DFT results

crystal  symmetry  system  functional  remark  result
InGaZnO4 (IGZO)  P2/m, No. 10  pair made of tungsten on the indium site and a missing indium atom (W_In–v_In), chemically ordered cations, lowest-energy relaxed structure in each charge state  HSE06 hybrid DFT  the supercell may bias an open shell's anisotropy; a charge isn't stable at this strain; not checked against measurements  transition level above the valence band top at a hydrostatic volume change of +1.5% (0/-1) 3.010 eV; transition level above the valence band top at +2% biaxial strain in the (001) plane (0/-1) 2.785 eV
InP (indium phosphide)  -  pair made of nitrogen on the phosphorus site and a hydrogen interstitial (N_P–H_i), ground-state configuration in each charge state  HSE06 hybrid DFT  a charge isn't stable at this strain  transition level above the valence band top at a hydrostatic volume change of +1.5% (+1/0) 1.308 eV; transition level above the valence band top at +2% biaxial strain in the (001) plane in the most favourable orientation (+1/0) 1.185 eV